{"formula": "Ti2Co8CuNi", "sg": "P-4m2, no. 115", "xc": "PET-OMat-S (machine-learned potential)", "formation energy referenced to the F-43m phases of TiCo4Cu and TiCo4Ni [meV atom⁻¹]": -0.477}